C6H6Se6 (P21/c), on the lattice of C6H6S6 by PBEsol+D3 → computed band gap 1.6 eV
ZnHg3Se3Te (Pm, no. 6) by DFT (r2SCAN) → mean distance from the Hg site to its 4 nearest neighbours 2.707 Å